Calculated properties

crystal; symmetry; case; method; formation energy [eV]
Ti2Ge3Si; Pmma, No. 51; neutral titanium monovacancy (V_Ti), Wyckoff 2f, x = 0.25, y = 0.5, z = 0.61, titanium-rich growth conditions; DFT (r2SCAN); 2.31